First-principles data

At the r2SCAN+rVV10 level, rhombohedral AlSiS (space group R3̄m, no. 166) shows a G of 27 GPa and a Young's modulus (Y) of 66 GPa.

At the r2SCAN+rVV10 level, NaInSe2 (space group R-3m) shows a G of 29 GPa and a Young's modulus (Y) of 71 GPa.

According to r2SCAN, monoclinic ReW₃Ta₆ (space group P2₁/m, no. 11) has a G of 75 GPa and a Young's modulus (Y) of 206 GPa.

At the r2SCAN level, Sr4Bi6O19 (space group I23) shows a G of 31 GPa and a Young's modulus (Y) of 78 GPa.

According to r2SCAN, tetragonal Nb₃B₂ (space group P4/mbm, no. 127) has a G of 177 GPa and a Young's modulus (Y) of 428 GPa.

According to r2SCAN, rhombohedral Nb₂HfScC₄ (space group R3̄m, no. 166) has a G of 196 GPa and a Young's modulus (Y) of 469 GPa.

At the r2SCAN+rVV10 level, tetragonal AuLaSb₂ (space group P4/nmm, no. 129) shows a G of 32 GPa and a Young's modulus (Y) of 85 GPa.

According to r2SCAN, Er2(SeO3)3 (space group P-1) has a G of 28 GPa and a Young's modulus (Y) of 71 GPa.

According to r2SCAN, K2Ga4O7 (space group P-31m) has a G of 74 GPa and a Young's modulus (Y) of 188 GPa.

According to r2SCAN, tetragonal AlLaGe (space group I4₁md, no. 109) has a G of 52 GPa and a Young's modulus (Y) of 127 GPa.

According to r2SCAN, orthorhombic NiBaSi₂ (space group Pmmn, no. 59) has a G of 31 GPa and a Young's modulus (Y) of 81 GPa.

At the r2SCAN level, Sc3IrAl3Si2 (space group P-62m) shows a G of 89 GPa and a Young's modulus (Y) of 214 GPa.

According to r2SCAN, Zr2Ni2Ag (space group P4/mbm) has a G of 54 GPa and a Young's modulus (Y) of 144 GPa.

According to r2SCAN+rVV10, orthorhombic I has a G of 9 GPa and a Young's modulus (Y) of 23 GPa.

At the r2SCAN level, orthorhombic PtSmGe₂ (space group Immm, no. 71) shows a G of 63 GPa and a Young's modulus (Y) of 161 GPa.

According to r2SCAN, Sr3ZnNb2O9 (space group P-3m1) has a G of 67 GPa and a Young's modulus (Y) of 175 GPa.

According to r2SCAN+U, trigonal MnCdTeO₆ (space group P312, no. 149) has a G of 59 GPa and a Young's modulus (Y) of 155 GPa.

According to PBEsol, tetragonal Sn₃NiSr (space group I4mm, no. 107) has a G of 28 GPa and a Young's modulus (Y) of 73 GPa.

According to r2SCAN, cubic ordered In₁.₅Al₀.₅O₃ (space group Ia3̄, no. 206) has a G of 79 GPa and a Young's modulus (Y) of 208 GPa.

According to r2SCAN+rVV10, monoclinic CdCuAgSiS₄ (space group Pc, no. 7) has a G of 22 GPa and a Young's modulus (Y) of 60 GPa.

According to r2SCAN+rVV10, ZrAu3 (space group Pmmn) has a G of 52 GPa and a Young's modulus (Y) of 142 GPa.

At the r2SCAN level, Zn2GeO4 (space group P4122) shows a G of 78 GPa and a Young's modulus (Y) of 205 GPa.

At the r2SCAN level, orthorhombic Ti₃MgN₄ (space group Cmmm, no. 65) shows a G of 200 GPa and a Young's modulus (Y) of 478 GPa.

According to r2SCAN, Hf3Ti2Al3 (space group P63/mcm) has a G of 75 GPa and a Young's modulus (Y) of 187 GPa.